r²SCAN predicts that the (110) γ-CuBr surface (F-43m) (t_film = 4.0 Å) has a specific surface energy of 0.1 J/m2.

GGA-PBE predicts that the (111) L12 Pd3Sn surface (t_film = 7.0 Å) has a specific surface energy of 1.1 J/m2.

GGA-PBE predicts that a (100)-oriented surface of HfNi2Si2 (hafnium nickel silicide) (I4/mmm) (t_film = 7.5 Å) has a specific surface energy of 2.2 J/m2.

RPBE predicts that a (100)-oriented surface of SrAl4 intermetallic (I4/mmm) (t_film = 6.7 Å) (remark: doubtful: it includes the strain energy of another functional's geometry) has a specific surface energy of 0.7 J/m2.

MACE-MPA-0 (machine-learned potential) predicts that the (010) surface of Ni3AgZn4 (Cmmm) (18.0 Å film) has a specific surface energy of 1.6 J/m2.

r²SCAN predicts that the (100) ordered Sc0.4In0.4Al0.2N surface (C2/m) (t_film = 9.1 Å) has a specific surface energy of 2.8 J/m2.

PET-OMat-S (machine-learned potential) predicts that the (11-20) surface of Ga2AlAs3 (P3m1) (4.0 Å film) has a specific surface energy of 0.5 J/m2.

GGA-PBE predicts that the (110) surface of chalcopyrite AgGaS2 (I-42d) (6.1 Å film) has a specific surface energy of 0.4 J/m2.

WC predicts that the (100) surface of TaTiSi2 (Cmmm) (8.9 Å film) (remark: doubtful: it includes the strain energy of another functional's geometry) has a specific surface energy of 2.2 J/m2.

DFT-LDA predicts that the (0001) surface of BaPb3 (R-3m) (14.2 Å film) has a specific surface energy of 0.5 J/m2.

PET-OMat-S (machine-learned potential) gives a (10-10)-oriented surface of TiMoN2 (titanium molybdenum nitride) (P-3m1) (t_film = 9.8 Å) a specific surface energy of 1.5 J/m2.

GGA-PBE gives the (100) surface of GeSc2Te4 (I-4m2) (5.9 Å film) a specific surface energy of 0.1 J/m2.

PET-OMat-S (machine-learned potential) predicts that the (100) surface of rutile VO2 (P42/mnm) (9.1 Å film) has a specific surface energy of 1.0 J/m2.

GGA-PBE predicts that a (010)-oriented surface of CoNiSi2 (cobalt nickel silicide) (Pmc21) (t_film = 17.5 Å) has a specific surface energy of 2.9 J/m2.

CHGNet 0.3.0 (machine-learned potential) predicts that the (100) ε-Ag3Sn surface (Pmmn) (t_film = 7.2 Å) has a specific surface energy of 0.3 J/m2.

vdW-DF gives a (110)-oriented surface of Fe2PtPd intermetallic (Pmmm) (t_film = 4.3 Å) (remark: doubtful: it includes the strain energy of another functional's geometry) a specific surface energy of 1.6 J/m2.

BLYP gives the (11-20) surface of TaNbN (P3m1) (4.7 Å film) (remark: doubtful: it includes the strain energy of another functional's geometry) a specific surface energy of 2.2 J/m2.

DFT-LDA predicts that a (11-20)-oriented surface of LiBiO3 (lithium bismuth oxide) (R-3c) (t_film = 8.2 Å) (remark: doubtful: it includes the strain energy of another functional's geometry) has a specific surface energy of 1.4 J/m2.

DFT-LDA gives the (100) Cd3F2Br4 surface (I4/mmm) (t_film = 7.9 Å) a specific surface energy of 0.2 J/m2.

CHGNet 0.3.0 (machine-learned potential) predicts that the (100) surface of LiSiNO (Pca21) (5.2 Å film) has a specific surface energy of 1.1 J/m2.

PET-MAD-S 1.6 (machine-learned potential) predicts that the (11-20) hexagonal InN surface (t_film = 3.5 Å) has a specific surface energy of 1.3 J/m2.

revPBE+D3(BJ) gives the (110) surface of fluorite-type LuH2 (Fm-3m) (14.2 Å film) (remark: doubtful: it includes the strain energy of another functional's geometry) a specific surface energy of 1.7 J/m2.

r²SCAN predicts that a (110)-oriented surface of IrWO5 (iridium tungsten oxide) (Amm2) (t_film = 6.8 Å) (remark: doubtful: it includes the strain energy of another functional's geometry) has a specific surface energy of 1.2 J/m2.

PET-OMAD-S+D3(BJ) (machine-learned potential) gives the (11-20) wurtzite ZnS surface (t_film = 7.6 Å) a specific surface energy of 0.7 J/m2.